{"compound": "K3NaAu2Bi2", "space_group": "Pm", "method": "HSE06 hybrid DFT", "calculated largest gap near E_F [eV]": 1.073, "calculated HOMO-LUMO gap [eV]": 1.073}
{"compound": "alpha-FeSO4", "space_group": "Cmcm", "system": "neutral vacant Fe site (Va(Fe)), 36-atom cell", "method": "HISS", "remark": "doubtful: the result may owe much to the strain of another method's geometry", "calculated largest gap near E_F [eV]": 1.309, "calculated HOMO-LUMO gap [eV]": 1.309}